Simulation summary

inward migration of O at the Mo<sub>3</sub>Si(110) surface with Si termination (1.5 O atoms/nm², from its most stable site on the surface to that up to 2.15 Å deep) was studied in BEEF-vdW on rescaled rev-vdW-DF2 geometries (remark: not checked against measurements), where its overall barrier (without zero-point energy) equals 3.03 eV.
Within r2SCAN+rVV10 with PBEsol's Born charges and ε∞, Zr-alloyed SrTiO<sub>3</sub> perovskite with 5 Zr on the Ti sublattice per 8 formula units (one quasi-random cell, stress-free, space group P1, pseudocubic axes a ≤ b ≤ c, single domain at 0 K and fixed strain) (remark: this method missed its lab check; the cell is polar, so this may be a frozen ferroelectric's response; omits the quantum motion that keeps real SrTiO3 non-polar) is found to have a lowest principal static permittivity of 41.7, a middle principal static permittivity of 47.1 and a highest principal static permittivity of 77.7.
Within ωB97M-V/SMD//B3LYP-D4, the H2NCH2CH2NH2-assisted aqueous reaction Si(NH<sub>2</sub>)<sub>3</sub>-N(SiH<sub>3</sub>)<sub>2</sub> + H2O (Si–N cleavage, silicon nitride cluster model) (3 further explicit waters, etchant at 1 mol/L, a second alternative to the lowest path found, associative path) (remark: this method missed its lab check; ωB97M-V's Si-N barriers are far below those from measured etch rates) is found to have a Gibbs energy barrier at 25 °C (largest rise from the reactants or any minimum reached first) of 88.8 kJ/mol.
Within harmonic transition-state theory on r2SCAN+rVV10//rev-vdW-DF2, the reaction Ru(cyclo[CCHCHCHCH])(Cp)* → Ru(Cp)* + cyclo[CCHCHCHCH]* on Al-terminated RuAl(100) (remark: the same calculation in rev-vdW-DF2 missed its lab check on barriers) is found to have a log10 of the forward rate constant in s⁻¹ (200 °C) of 5.5, a log10 of the forward rate constant in s⁻¹ (300 °C) of 6.8, a log10 of the forward rate constant in s⁻¹ (400 °C) of 7.7 and a log10 of the backward rate constant in s⁻¹ (300 °C, per site at unit coverages) of 7.6.